DFT results

When a two-dimensional structure of 2H-tungsten disulfide (3-layer stack) is calculated with LDA, the cleavage energy is 0.20 J/m².
We ran PBE+D3(BJ) on a sheet of alpha-PtO2 in P-3m1 (5 layers) and found that its cleavage energy is 0.49 J/m².
We ran LDA on a two-dimensional structure of tetragonal LaOBiS2 (2-layer stack) (remark: doubtful: it includes the strain energy of another functional's geometry) and found that its cleavage energy is 0.47 J/m².
When a two-dimensional structure of Sn2PtS3Se3 in #8 (1-layer slab) is calculated with r²SCAN+rVV10, the cleavage energy is 0.29 J/m².
When a two-dimensional structure of magnesium alanate in #164 (1-layer slab) is calculated with SevenNet-0+D3(BJ) (machine-learned potential), the cleavage energy is 0.37 J/m².
We ran PBE+D3(BJ) on a two-dimensional structure of TiPI in #156 (3-layer stack) and found that its cleavage energy is 0.69 J/m².
When a two-dimensional structure of tungsten sulfoselenide in #12 (2-layer stack) is calculated with PBE+D3(BJ), the cleavage energy is 0.57 J/m².
We ran SevenNet-l3i5+D3(BJ) (machine-learned potential) on a two-dimensional structure of LiCuBr2 in #115 (4-layer stack) and found that its cleavage energy is 0.35 J/m².